Simulation summary

At the BEEF-vdW level, W3B4 in Immm, no. 71 shows a D(E) averaged from about 0.4 eV below to about 0.4 eV above E_F of 0.361 states/eV per atom.